Simulation summary

DD-PBE0 on HSE06 geometries run on m-hafnium oxide, cobalt replacing hafnium (Co_Hf), charge +1, spin 1, about C1 symmetry, nucleus: Hf with 7 O at 2.03 to 2.24 Å, 3.11 Å from the atom with the most spin (remark: hardly checked against measurements for such a metal; a lower, rearranged state exists; the ground state is unsure; the isotropic part lacks core polarization) finished: ¹⁷⁷Hf isotropic hyperfine parameter a_iso = 6.11 MHz, ¹⁷⁷Hf dipolar HFC A_dip (A∥ = A_iso + 2A_dip) = 0.56 MHz